Calculated properties

Task: estimate the PBE result for InAl3As4 in No. 215 (uniaxial strain ε = +2.25% along [001]).
Answer: softest optical mode frequency at q = 0 (negative if unstable) 69.53 1/cm

Q: What does PBE give for rutile GeO2 in P42/mnm (+3% biaxial strain in the (001) plane, other dimensions held)?
A: The softest optical mode frequency at q = 0 (negative if unstable) is 168.3 1/cm.

Q: What does PBEsol give for GaAlAsSb in Pmm2 (on the lattice of GaAlPSb)?
A: The softest optical mode frequency at q = 0 (negative if unstable) is 54.23 1/cm.

Q: What does PET-OMat-S (machine-learned potential) give for SnGeSe2 in No. 166 (uniaxial strain ε = +2.4% along [11-20])?
A: The softest optical mode frequency at q = 0 (negative if unstable) is -90.48 1/cm.

Task: estimate the PET-OMAD-S (machine-learned potential) result for vacancy-ordered double perovskite Rb2SnCl6 in Fm-3m.
Answer: softest optical mode frequency at q = 0 (negative if unstable) 23.49 1/cm

Task: estimate the PBEsol result for CuAu-ordered Ga2AsSb in P-4m2 (-2.4% biaxial strain in the (001) plane).
Answer: softest optical mode frequency at q = 0 (negative if unstable) 55.41 1/cm

Q: What does PET-OMat-S (machine-learned potential) give for CrFeCoAg in No. 216?
A: The softest optical mode frequency at q = 0 (negative if unstable) is 131.4 1/cm.

Task: estimate the SevenNet-l3i5+D3(BJ) (machine-learned potential) result for a sheet of VS2 (under an in-plane biaxial strain of +1%).
Answer: softest optical mode frequency at q = 0 (negative if unstable) 190.9 1/cm

Q: What does CHGNet 0.3.0 (machine-learned potential) give for BiMn2AsO6 in No. 146?
A: The softest optical mode frequency at q = 0 (negative if unstable) is -298.7 1/cm.

Q: What does PET-OMAD-S (machine-learned potential) give for B2 PtAl in No. 221 (biaxial ε_∥ = +1.5%, (001) plane)?
A: The softest optical mode frequency at q = 0 (negative if unstable) is 223.2 1/cm.

Task: estimate the EAM (force field) result for CoCu in No. 12.
Answer: softest optical mode frequency at q = 0 (negative if unstable) 92.20 1/cm

Task: estimate the LDA result for anatase TiO2.
Answer: softest optical mode frequency at q = 0 (negative if unstable) 157.9 1/cm

Q: What does PET-OMAD-S (machine-learned potential) give for Ag2CuSn in No. 11?
A: The softest optical mode frequency at q = 0 (negative if unstable) is 67.59 1/cm.

Q: What does PBEsol give for GeSi3 in C2/m (at 4 GPa)?
A: The softest optical mode frequency at q = 0 (negative if unstable) is 80.29 1/cm.

Task: estimate the PET-OMAD-S (machine-learned potential) result for CdZnSe2 in No. 115.
Answer: softest optical mode frequency at q = 0 (negative if unstable) 54.36 1/cm

Q: What does MACE-MPA-0 (machine-learned potential) give for SrNi2Ag3 in No. 191?
A: The softest optical mode frequency at q = 0 (negative if unstable) is 59.05 1/cm.

Q: What does PET-MAD-S 1.6 (machine-learned potential) give for CoNiAs2 in No. 164 ([11-20] axis strained by -2.4%, remaining dimensions unchanged)?
A: The softest optical mode frequency at q = 0 (negative if unstable) is 130.1 1/cm.

Task: estimate the PBEsol result for CuAu-ordered InGaP2 in No. 115.
Answer: softest optical mode frequency at q = 0 (negative if unstable) 75.54 1/cm

Q: What does PET-MAD-S 1.6 (machine-learned potential) give for SnSi4C5 in No. 160 (pressurized to 12 GPa)?
A: The softest optical mode frequency at q = 0 (negative if unstable) is 99.01 1/cm.

Q: What does PBEsol give for RuRh2Ni in No. 156?
A: The softest optical mode frequency at q = 0 (negative if unstable) is 102.8 1/cm.

Q: What does PBEsol give for Ge9Si in No. 119 (+0.75% [100]/[001] shear strain)?
A: The softest optical mode frequency at q = 0 (negative if unstable) is 61.08 1/cm.

Q: What does PBEsol give for BaLa2HfO6 in No. 123?
A: The softest optical mode frequency at q = 0 (negative if unstable) is -298.5 1/cm.

Q: What does PET-OMAD-S (machine-learned potential) give for In4B2P5As in Pm?
A: The softest optical mode frequency at q = 0 (negative if unstable) is 44.31 1/cm.

Q: What does PBE give for CaF2-type NiSi2 ([001] axis strained by +3.6%, remaining dimensions unchanged)?
A: The softest optical mode frequency at q = 0 (negative if unstable) is 275.6 1/cm.

Task: estimate the LDA result for Ga4P2AsSb in No. 111.
Answer: softest optical mode frequency at q = 0 (negative if unstable) 71.07 1/cm

Q: What does PBE give for RuAl in No. 187 (at the lattice parameters of RuIr)?
A: The softest optical mode frequency at q = 0 (negative if unstable) is 168.5 1/cm.

Q: What does MACE-MPA-0 (machine-learned potential) give for Ba3HfTi2O9 in No. 38?
A: The softest optical mode frequency at q = 0 (negative if unstable) is -248.5 1/cm.

Task: estimate the PET-OMAD-S (machine-learned potential) result for V6PN2 in P312.
Answer: softest optical mode frequency at q = 0 (negative if unstable) 138.9 1/cm

Q: What does PET-OMat-S (machine-learned potential) give for W6AlSiC4 in No. 187?
A: The softest optical mode frequency at q = 0 (negative if unstable) is 46.43 1/cm.

Task: estimate the PBEsol result for Ba2GaTaO6 in P4/mmm (+1.2% biaxial strain in the (100) plane) (remark: doubtful).
Answer: softest optical mode frequency at q = 0 (negative if unstable) 30.02 1/cm

Q: What does rigid-ion Morse (force field) give for ZrO2 in No. 137 (pressurized to 2 GPa) (remark: doubtful: this method may have relaxed the cell to another structure than the given one)?
A: The softest optical mode frequency at q = 0 (negative if unstable) is 444.9 1/cm.

Q: What does PBE give for Sc3Ga2N5 in No. 139 (at the lattice parameters of Sc3In2N5)?
A: The softest optical mode frequency at q = 0 (negative if unstable) is -164.0 1/cm.